crystal, case, method, remark, result
SiH(CH3)3* → Si(CH3)3* + H* on Ir(111) at an hfac precoverage of 1.9 nm⁻², "1.61 nm² cell, hfac: hexafluoroacetylacetonate", rev-vdW-DF2, this method missed its lab check on clean surfaces' barriers, activation barrier from the adsorbed reactant 0.01 eV
reaction HCHO* → HCO* + H* on Ru(0001) precovered with 1.3 DMPD per nm², "1.59 nm² cell, dmpd: 2,4-dimethylpentadienyl", rev-vdW-DF2, this method missed its lab check on clean surfaces' barriers, activation barrier from the adsorbed reactant 0.31 eV
the reaction SiH3Cl* → SiH2Cl* + H* on Si-terminated tetragonal MoSi2(112) precovered with 8.1 Cl per nm², 1.24 nm² cell, RPBE//rev-vdW-DF2, "the surface itself rearranges; the layer has a lower arrangement that the search missed; the layer rearranges into a higher form than its reference, and a lower one may exist; may include a further rebuilding of the surface; the reactant is unbound in this method, so this means little", activation barrier from the adsorbed reactant 2.35 eV
Mo(acac)3* → Mo(CH3C(O)CC(CH3)O)(acac)2* + H* step on molybdenum (110) bearing 24.0 adsorbed B atoms per nm², "1.75 nm² cell, acac: acetylacetonate", r²SCAN+rVV10//rev-vdW-DF2, the same calculation in rev-vdW-DF2 missed its lab check on clean surfaces' barriers; the search may have missed a lower arrangement of the layer, activation barrier from the adsorbed reactant 1.02 eV; energy of the transition state relative to the gas-phase reactant -0.89 eV